Within LDA on r2SCAN+rVV10 geometries, an isolated slab with 6 metal-atom layers built from bulk ferroelectric Pca21 Hf0.5Zr0.5O2 in the (100) orientation (polar axis c, Hf and Zr in alternate planes, 1×2 cell, bare, doped with 1 Y for Hf and 1 interstitial H per 51 Å² cell, dopants in the outermost cation layer at the face with the lower vacuum level before doping) (remark: the same calculation in r2SCAN+rVV10 missed its lab check; the doped film is only metastable; the doped film is only metastable with the dopants in the middle) is found to have a segregation energy from the film's middle (negative if favorable) of -1.572 eV per Y.

Within r2SCAN on r2SCAN+rVV10 geometries, a free-standing wurtzite (P6_3mc) GaN(10-10) slab with 6 cation layers (2×1 cell with bare faces: 1 Y substituted for Ga, 33 Å² cell, dopant layer = outermost cation layer) (remark: the same calculation in r2SCAN+rVV10 missed its lab check) is found to have a segregation energy from the film's middle (negative if favorable) of -1.213 eV per Y.

Within one-shot HSE06 on r2SCAN+rVV10 orbitals and geometries, a freestanding (-111)-oriented monoclinic HfO2 (P21/c) thin film with a thickness of 6 cation layers (2 H2O adsorbed per face, 2 Y for Hf and 1 O vacancy per 44 Å² cell, dopants in the second cation layer) (remark: the same calculation in r2SCAN+rVV10 missed its lab check) is found to have a segregation energy from the film's middle (negative if favorable) of -0.196 eV per Y.

Within r2SCAN on r2SCAN+rVV10 geometries, a free-standing fluorite-type CeO2 (Fm-3m) nanosheet with (111) faces and 6 cation layers (Y-doped on Ce sites in a 1×2 cell, 2 Y and 1 O vacancy per 102 Å² cell, bare, dopants in the outermost cation layer) (remark: the same calculation in r2SCAN+rVV10 missed its lab check) is found to have a segregation energy from the film's middle (negative if favorable) of -0.013 eV per Y.

Within LDA on r2SCAN+rVV10 geometries, a free-standing (110)-cut membrane of rutile-structured TiO2 (P42/mnm) comprising 6 cationic layers (Y-doped on Ti sites in a 2×1 cell, 2 Y and 1 O vacancy per 38 Å² cell, bare, dopants in the outermost cation layer) (remark: the same calculation in r2SCAN+rVV10 missed its lab check; includes a lasting rearrangement of the host) is found to have a segregation energy from the film's middle (negative if favorable) of -0.490 eV per Y.